First-principles data

* Bi2 In2 Sn1 Sr1 (Pmc21, #26): r²SCAN+rVV10 main component Vzz of the EFG tensor at Sr 2.79 ×10²¹ V/m², quadrupole asymmetry parameter for strontium 0.13, magnitude of the Sr quadrupole coupling constant 20.6 MHz, position of the highest-frequency peak in the strontium NQR spectrum 3.43 MHz, main component Vzz of the EFG tensor at Sn 7.33 ×10²¹ V/m², quadrupole asymmetry parameter for tin 0.05
* Cu1 O7 P2 Pd1 (C2, #5): r²SCAN+U main component Vzz of the EFG tensor at Cu -16.5 ×10²¹ V/m², quadrupole asymmetry parameter for copper 0.02, magnitude of the Cu quadrupole coupling constant 87.9 MHz, position of the highest-frequency peak in the copper NQR spectrum 44.0 MHz, main component Vzz of the EFG tensor at P 5.53 ×10²¹ V/m², quadrupole asymmetry parameter for phosphorus 0.51